Task: estimate the ωB97M-V/SMD//B3LYP-D4 result for the oxidation by aqueous H<sub>2</sub>O<sub>2</sub> of the Si–Si bond in silicon modeled as a SiH<sub>2</sub>(OH)–SiH<sub>2</sub>OH cluster (1 M etchant, +3 explicit H2O, multi-step oxidation) (remark: this method missed its lab check).
Answer: electronic energy of the product complex relative to the separated reactants -629.1 kJ/mol

Q: What does ωB97M-V/SMD//B3LYP-D4 give for the H<sub>3</sub>PO<sub>4</sub>-aided reaction of Si(NH<sub>2</sub>)<sub>2</sub>(OH)-N(SiH<sub>3</sub>)<sub>2</sub> (SiN cluster model) with liquid water to break the Si-N bond (plus 3 explicit H2O, etchant conc. 1 M, proceeding associatively) (remark: this method missed its lab check)?
A: The electronic energy of the product complex relative to the separated reactants is -157.2 kJ/mol.

Task: estimate the ωB97M-V/SMD//B3LYP-D4 result for the aqueous cleavage of the Si-O bond of Si(OH)2-O in the ring Si(OH)2O(SiH2O)3 (a cluster model of SiO2) by water (helped by H3PO4) (plus 3 explicit H2O, etchant conc. 1 M, proceeding associatively) (remark: this method missed its lab check).
Answer: electronic energy of the product complex relative to the separated reactants -37.8 kJ/mol

Q: What does ωB97M-V/SMD//B3LYP-D4 give for the cleavage of the Si–O bond by HF in water for the Si(OSiH<sub>3</sub>)F<sub>2</sub>-OSiH<sub>3</sub> cluster model of SiO<sub>2</sub> (plus 3 explicit H2O, etchant conc. 1 M, proceeding associatively) (remark: this method missed its lab check)?
A: The electronic energy of the product complex relative to the separated reactants is -39.0 kJ/mol.

Q: What does ωB97M-V/SMD//B3LYP-D4 give for the aqueous cleavage of the Si-O bond of Si(OSi(OH)3)(OH)2-OSi(OH)3 (a cluster model of SiO2) by HF (3 further explicit waters, etchant at 1 mol/L, associative path) (remark: this method missed its lab check)?
A: The electronic energy of the product complex relative to the separated reactants is -70.3 kJ/mol.

Task: estimate the ωB97M-V/SMD//B3LYP-D4 result for the aqueous oxidation of the Ge-Si bond of Ge(SiH3)2(OH)-SiH3 (a cluster model of SiGe) by HO2⁻ (3 further explicit waters, etchant at 1 mol/L, multistep oxidation) (remark: this method missed its lab check).
Answer: electronic energy of the product complex relative to the separated reactants -508.5 kJ/mol

Task: estimate the ωB97M-V/SMD//B3LYP-D4 result for the aqueous cleavage of the Ga-O bond of Ga(OH)2(H2O)-OSn(OH)3 (a cluster model of an oxide of In, Ga, Zn or Sn, such as IGZO or ITO) by oxalic acid (pathway with the entering group first bound to the metal, at 1 M etchant with 3 more explicit waters) (remark: this method missed its lab check; includes the metal's uptake of water; the metal may hold too few waters; forms with a further bridge, which can be much lower, were left out).
Answer: electronic energy of the product complex relative to the separated reactants -180.2 kJ/mol

Task: estimate the ωB97M-V/SMD//B3LYP-D4 result for the aqueous cleavage of the Zr-O bond of Zr(OH)3-OSi(OH)3 (a cluster model of a silicate of Zr) by HF with H3O⁺ (3 further explicit waters, etchant at 1 mol/L, its parts already together, a path on which the metal first binds the new group) (remark: this method missed its lab check; includes the metal's uptake of water; the metal may hold too few waters; forms with a further bridge, which can be much lower, were left out).
Answer: electronic energy of the product complex relative to the separated reactants -175.6 kJ/mol

Task: estimate the ωB97M-V/SMD//B3LYP-D4 result for Si-N bond scission by aqueous H<sub>3</sub>PO<sub>4</sub> in Si(NH<sub>2</sub>)<sub>2</sub>F-NHSiH<sub>3</sub> (a model cluster for Si3N4) (plus 6 explicit H2O, etchant conc. 1 M, proceeding associatively) (remark: this method missed its lab check).
Answer: electronic energy of the product complex relative to the separated reactants -174.4 kJ/mol

Q: What does ωB97M-V/SMD//B3LYP-D4 give for Si-Si bond cleavage in Si(OH)<sub>3</sub>-SiH<sub>3</sub> (a cluster model of silicon) by OH⁻ in aqueous solution (plus 6 explicit H2O, etchant conc. 1 M, proceeding associatively) (remark: this method missed its lab check)?
A: The electronic energy of the product complex relative to the separated reactants is -191.3 kJ/mol.

Task: estimate the ωB97M-V/SMD//B3LYP-D4 result for Si-Si bond cleavage in SiH(OH)<sub>2</sub>-SiH<sub>3</sub> (a cluster model of silicon) by HF<sub>2</sub>⁻ in aqueous solution (plus 3 explicit H2O, etchant conc. 1 M, proceeding associatively) (remark: this method missed its lab check).
Answer: electronic energy of the product complex relative to the separated reactants -172.9 kJ/mol

Q: What does ωB97M-V/SMD//B3LYP-D4 give for aqueous-phase Si–Ge bond scission by OH⁻ in the Si(OSiH<sub>3</sub>)(GeH<sub>3</sub>)<sub>2</sub>-GeH<sub>3</sub> model cluster for SiGe under native oxide (plus 3 explicit H2O, etchant conc. 1 M, proceeding associatively) (remark: this method missed its lab check)?
A: The electronic energy of the product complex relative to the separated reactants is -147.1 kJ/mol.